Simulation summary

compound  space group  method  result
CsKBiF6  P-31c  r²SCAN  Bader volume averaged over Cs sites 38.2 Å³; Bader volume averaged over K sites 20.2 Å³; Bader volume averaged over Bi sites 14.9 Å³; Bader volume averaged over F sites 18.7 Å³
Ti2MoCo6Ni3  R3m  r²SCAN  Bader volume averaged over Ti sites 8.8 Å³; Bader volume averaged over Mo sites 12.9 Å³; Bader volume averaged over Co sites 11.6 Å³; Bader volume averaged over Ni sites 12.1 Å³
MnRh2Zn  P4/mmm  r²SCAN  Bader volume averaged over Mn sites 10.1 Å³; Bader volume averaged over Rh sites 16.7 Å³; Bader volume averaged over Zn sites 10.6 Å³
Tl5ScS4  C2/m  r2SCAN+rVV10  Bader volume averaged over Tl sites 30.6 Å³; Bader volume averaged over Sc sites 10.5 Å³; Bader volume averaged over S sites 26.7 Å³
YPd2Sn2  I4/mmm  r²SCAN  Bader volume averaged over Y sites 18.2 Å³; Bader volume averaged over Pd sites 21.9 Å³; Bader volume averaged over Sn sites 23.8 Å³
La6RuGa3  P21/c  r²SCAN  Bader volume averaged over La sites 26.1 Å³; Bader volume averaged over Ru sites 28.1 Å³; Bader volume averaged over Ga sites 34.1 Å³
Ni7GaAs2Te2  I4/mmm  r²SCAN  Bader volume averaged over Ni sites 12.0 Å³; Bader volume averaged over Ga sites 11.5 Å³; Bader volume averaged over As sites 19.7 Å³; Bader volume averaged over Te sites 24.1 Å³
UCoAl4  P-62m  r²SCAN  Bader volume averaged over U sites 21.7 Å³; Bader volume averaged over Co sites 23.7 Å³; Bader volume averaged over Al sites 13.3 Å³
ScTiGa2  P4/mmm  r²SCAN  Bader volume averaged over Sc sites 11.5 Å³; Bader volume averaged over Ti sites 13.4 Å³; Bader volume averaged over Ga sites 21.9 Å³
LiNbFeSi  F-43m  r²SCAN  Bader volume averaged over Li sites 2.7 Å³; Bader volume averaged over Nb sites 14.5 Å³; Bader volume averaged over Fe sites 14.2 Å³; Bader volume averaged over Si sites 17.2 Å³
La2NF2  P-3m1  r2SCAN+rVV10  Bader volume averaged over La sites 20.4 Å³; Bader volume averaged over N sites 16.9 Å³; Bader volume averaged over F sites 13.3 Å³
C26H26Br2CuN6O2S2  P-1  r2SCAN+rVV10  Bader volume averaged over Br sites 40.3 Å³
Rb3PaGe2O8  P-3m1  r²SCAN  Bader volume averaged over Rb sites 26.5 Å³; Bader volume averaged over Pa sites 15.6 Å³; Bader volume averaged over Ge sites 8.0 Å³; Bader volume averaged over O sites 17.7 Å³
NdZnIn  P63/mmc  r²SCAN  Bader volume averaged over Nd sites 22.4 Å³; Bader volume averaged over Zn sites 21.3 Å³; Bader volume averaged over In sites 29.6 Å³
SrPd12Si6  R-3m  r²SCAN  Bader volume averaged over Sr sites 20.2 Å³; Bader volume averaged over Pd sites 18.1 Å³; Bader volume averaged over Si sites 11.5 Å³
SrLuAgS3  C2/m  r²SCAN  Bader volume averaged over Ag sites 20.1 Å³; Bader volume averaged over Sr sites 18.7 Å³; Bader volume averaged over Lu sites 13.9 Å³; Bader volume averaged over S sites 27.7 Å³
Sr2RuAgN  P4/mmm  r²SCAN  Bader volume averaged over Sr sites 19.0 Å³; Bader volume averaged over Ru sites 26.9 Å³; Bader volume averaged over Ag sites 33.2 Å³; Bader volume averaged over N sites 13.4 Å³
C13H14FNO6  P-1  r2SCAN+rVV10  Bader volume averaged over C sites 8.5 Å³; Bader volume averaged over H sites 6.4 Å³; Bader volume averaged over O sites 15.8 Å³; Bader volume averaged over N sites 7.4 Å³; Bader volume averaged over F sites 13.7 Å³
RuAuZn2  P4/mmm  r²SCAN  Bader volume averaged over Ru sites 16.5 Å³; Bader volume averaged over Au sites 19.3 Å³; Bader volume averaged over Zn sites 10.9 Å³
NiRh3B3  R-3  r²SCAN  Bader volume averaged over Ni sites 9.6 Å³; Bader volume averaged over Rh sites 14.2 Å³; Bader volume averaged over B sites 6.7 Å³
RbLiPb2Cl6  R3  r2SCAN+rVV10  Bader volume averaged over Rb sites 27.7 Å³; Bader volume averaged over Li sites 4.0 Å³; Bader volume averaged over Pb sites 24.8 Å³; Bader volume averaged over Cl sites 34.8 Å³
La2YP2  P4/mbm  r2SCAN+rVV10  Bader volume averaged over La sites 23.2 Å³; Bader volume averaged over Y sites 23.4 Å³; Bader volume averaged over P sites 28.8 Å³
ZrNiCuAl  P63mc  r²SCAN  Bader volume averaged over Zr sites 13.9 Å³; Bader volume averaged over Ni sites 19.1 Å³; Bader volume averaged over Cu sites 17.4 Å³; Bader volume averaged over Al sites 9.0 Å³
Cu2NiGe  I4/mmm  r²SCAN  Bader volume averaged over Cu sites 11.1 Å³; Bader volume averaged over Ni sites 11.4 Å³; Bader volume averaged over Ge sites 13.8 Å³
Na3V(SO4)3  P-1  r2SCAN+U  Bader volume averaged over Na sites 9.1 Å³; Bader volume averaged over V sites 7.9 Å³; Bader volume averaged over S sites 3.4 Å³; Bader volume averaged over O sites 15.8 Å³
Ca3SbP  P21/c  r2SCAN+rVV10  Bader volume averaged over Ca sites 15.5 Å³; Bader volume averaged over Sb sites 55.9 Å³; Bader volume averaged over P sites 37.6 Å³
CaPd2As2  I4/mmm  r²SCAN  Bader volume averaged over Ca sites 14.1 Å³; Bader volume averaged over Pd sites 19.4 Å³; Bader volume averaged over As sites 20.9 Å³
Sr3Hg2  P4/mbm  r²SCAN  Bader volume averaged over Sr sites 27.1 Å³; Bader volume averaged over Hg sites 50.3 Å³
Ti2PdC  P63/mmc  r²SCAN  Bader volume averaged over Ti sites 9.3 Å³; Bader volume averaged over Pd sites 21.1 Å³; Bader volume averaged over C sites 12.6 Å³
CuZn5  P-62m  r²SCAN  Bader volume averaged over Cu sites 13.4 Å³; Bader volume averaged over Zn sites 13.4 Å³
Cu5Ag2  I4/mmm  r²SCAN  Bader volume averaged over Cu sites 11.8 Å³; Bader volume averaged over Ag sites 16.5 Å³
SrRhB  P4/nmm  r2SCAN+rVV10  Bader volume averaged over Sr sites 29.1 Å³; Bader volume averaged over Rh sites 17.5 Å³; Bader volume averaged over B sites 17.6 Å³